{"compound": "Au3PdCu4Sn4", "space_group": "Amm2, #38", "method": "PBE", "cell volume per atom [Å³/atom]": 18.3}